{"compound": "hexagonal Zr3Ru2RhGa3", "space_group": "P-62m, No. 189", "method": "DFT-r2SCAN", "V/N [Å³/atom]": 16.9}
{"compound": "PuTa3O10", "space_group": "Fddd", "method": "r²SCAN+U", "V/N [Å³/atom]": 13.6}
{"compound": "monoclinic CaRuCl6", "space_group": "C2/m, No. 12", "method": "r²SCAN+rVV10", "V/N [Å³/atom]": 28.7}
{"compound": "tetragonal CaLa2Pd4Ge3", "space_group": "P-4m2, No. 115", "method": "DFT-r2SCAN", "V/N [Å³/atom]": 20.8}